Computed values

Q: What does DFT (r2SCAN) give for K2Na3La3O7 (R3m)?
A: The net magnetic moment μ is 0.00 μ_B/atom.

Task: estimate the DFT-PBE result for LuPt (Pm-3m).
Answer: net magnetic moment μ 0.00 μ_B/atom

Q: What does r2SCAN+rVV10 give for Lu5In2Te8 (P2/m)?
A: The net magnetic moment μ is 0.00 μ_B/atom.

Q: What does DFT (r2SCAN) give for sodium lanthanum disulfide (NaLaS2) (P2/m)?
A: The net magnetic moment μ is 0.00 μ_B/atom.

Task: estimate the DFT (r2SCAN) result for Na2MgSb4O12 (R-3).
Answer: net magnetic moment μ 0.00 μ_B/atom

Task: estimate the r2SCAN+rVV10 result for ThSnF6 (P2_1).
Answer: net magnetic moment μ 0.00 μ_B/atom

Q: What does r2SCAN+rVV10 give for LiBiO2 (Ibam)?
A: The net magnetic moment μ is 0.00 μ_B/atom.

Task: estimate the DFT (r2SCAN) result for PaHg3 (Fm-3m).
Answer: net magnetic moment μ 0.00 μ_B/atom

Task: estimate the r2SCAN+rVV10 result for cadmium tellurate (CdTeO4) (P2/c).
Answer: net magnetic moment μ 0.00 μ_B/atom

Task: estimate the DFT (r2SCAN) result for Ca2MgS3 (P2/m).
Answer: net magnetic moment μ 0.00 μ_B/atom

Task: estimate the DFT (r2SCAN) result for CsRb3Zn2O4 (Cm).
Answer: net magnetic moment μ 0.00 μ_B/atom

Q: What does DFT (r2SCAN) give for Ca5Pd2Ge (Fmmm)?
A: The net magnetic moment μ is 0.00 μ_B/atom.

Q: What does DFT-PBEsol give for HfIr3B4 (P63/m)?
A: The net magnetic moment μ is 0.00 μ_B/atom.

Q: What does DFT (r2SCAN) give for Tb5Al4C6H2 (R-3m) (remark: 4f moments left out)?
A: The net magnetic moment μ is 0.00 μ_B/atom.

Q: What does DFT (r2SCAN) give for barium zinc fluoride (BaZnF4) (I4_1/a)?
A: The net magnetic moment μ is 0.00 μ_B/atom.

Task: estimate the DFT (r2SCAN) result for YPt2Si (Pnma).
Answer: net magnetic moment μ 0.00 μ_B/atom